Calculated properties

Cs₂CuNbSe₄ (Fddd, no. 70), +4.5% uniaxial strain along [001]; PET-OMat-S (machine-learned potential); total energy per atom referenced to zero strain 3.199 meV/atom; uniaxial stress (tension positive) 0.619 GPa